First-principles data

r²SCAN gives SnFe₈Zr₃ in R3m a bulk modulus of 145 GPa. r²SCAN gives SnIn₃Pt₂Ca₂ in Cm a bulk modulus of 77 GPa. r²SCAN gives InAuAg₂Ba in Imm2 a bulk modulus of 57 GPa. r²SCAN gives In2(TeO3)3 in Pnma a bulk modulus of 62 GPa. r2SCAN+rVV10 predicts that ordered Ba₀.₈Sr₀.₂Te in R-3m has a bulk modulus of 33 GPa. r²SCAN predicts that L11 PtCu in R-3m has a bulk modulus of 219 GPa. r²SCAN predicts that Al₂YbSi₂ in P-3m1 has a bulk modulus of 70 GPa. r²SCAN gives ZnNb₂Ta in P4mm a bulk modulus of 169 GPa.